| Compound | Symmetry | Method | Result |
|---|---|---|---|
| Ca2BeO3 | Imm2, No. 44 | mBEEF | electron effective mass 0.82 m_e |
| Al5Ni2Ru3 | P4/mmm, No. 123 | r2SCAN | resistivity at 300 K 13.0 μΩ cm |